crystal & symmetry & case & theory & remark & result \\
\hline
BaMnPF & P4/nmm & neutral Mn vacancy (VMn), 32-atom cell & DFT-HSE06 & doubtful & net spin magnetic moment per cell 13 μB; maximum spin magnetic moment on a single atom 3.905 μB \\
Li2PtAl & F-43m & (110) surface, 6.4 Å film & DFT-PBEsol & - & DOS within ~0.2 eV of E$_{F}$ 0.419 states/eV per atom \\
Ga$_{4}$AlAsSb$_{4}$ & Cm & - & DFT-PBEsol & - & K$_{0}$ 55 GPa \\
MgZnSe$_{2}$ & Cm & - & DFT-PBEsol & - & E$_{form}$ -0.93 eV atom⁻¹ \\
RbBr$_{2}$Cl & P$\bar{1}$ & - & DFT-PBEsol & - & lattice parameter a 6.142 angstrom; cell length b 7.336 angstrom; lattice parameter c 8.679 angstrom \\
YAgSi & Pnma & (001) surface, 11.9 Å film & DFT-HSE06 & - & WF 2.79 eV \\
Sr$_{2}$BaCa$_{3}$N$_{2}$Sb$_{2}$ & Fmmm & - & DFT-PBEsol & - & arithmetic mean of the Voigt and Reuss shear moduli 42.72 GPa; E$_{VRH}$ 101.3 GPa; highest zone-center phonon frequency of the computed cell 405.8 cm⁻¹; formation energy referenced to the P4/mmm phases of SrCa$_{2}$NSb and SrBa$_{2}$NSb 21.58 meV atom⁻¹; ν (Hill average) 0.185; isotropic aggregate V$_{P}$ 4.908 km/s \\
TaZn7 & Fm-3m & Al substituting for Zn (next to 12 Zn), 1 in 28 & DFT-PBEsol & - & substitution energy E$_{sub}$ -0.09 eV \\
hexagonal PdTe & - & Pd-site Zr (ZrPd), 1 in 16 & SG4 & - & DOS within ~0.4 eV of E$_{F}$ 0.564 states/eV per atom \\
Fe$_{5}$Ni$_{3}$B$_{4}$ & Amm2 & - & DFT-r2SCAN & - & DOS within ~0.4 eV of E$_{F}$ 0.569 states/eV per atom; spin polarization P close to the Fermi level -36.56 %; maximum spin magnetic moment on a single atom 2.437 μB \\
Cu$_{6}$Zn$_{5}$Ge & P2/m & neutral Cu vacancy (VCu) (next to 4 Cu, 1 Ge and 7 Zn), 24-atom cell, from the pure elements & DFT-PBEsol & - & defect formation enthalpy ΔH$_{f}$ 0.55 eV \\
SnGe5 & P63mc & Bi substituting for Ge (site 4 of 5), 1 in 40 & r2SCAN+rVV10 & doubtful & net spin magnetic moment per cell 0.000 μB; maximum spin magnetic moment on a single atom 0.000 μB \\
Tl$_{4}$ZrSe$_{4}$ & C2/m & - & r2SCAN+rVV10 & - & mean spacing of neighbouring layers 7.030 angstrom \\
TiNb5Mo4Co2 & I4mm & - & DFT-PBEsol & - & calculated band gap 0.00 eV \\
V2MoAu & P4/mmm & (110) surface, 11.0 Å film & DFT-r2SCAN & - & DOS within ~0.2 eV of E$_{F}$ 1.068 states/eV per atom \\
Al2B2Sb3As & Cm & - & r2SCAN+rVV10 & - & DOS within ~0.4 eV of E$_{F}$ 0.090 states/eV per atom \\